Al₃V (I4/mmm), tetragonal D0_22-ordered, space group I4/mmm (No. 139) / r2SCAN + defect scattering theory (remark: not checked against measurements; only the initial slope, as a whole at.% may add far less; it's magnetic in only some functionals) / off-stoichiometry residual resistivity coefficient per at.% V excess, for V atoms occupying 2b Al sites at low defect concentration 86.7 uOhm cm